First-principles data

At the r2SCAN+rVV10 level, the reaction OH* + N2H4 → NHNH2* + H2O (surface group's replacement) on hydroxylated bixbyite Y2O3(111) bearing 3.1 bridging OH groups per nm² (in-plane supercell area of 1.94 nm²) shows a Y-N distance in the product between the atoms that were meant to bond of 3.04 Å.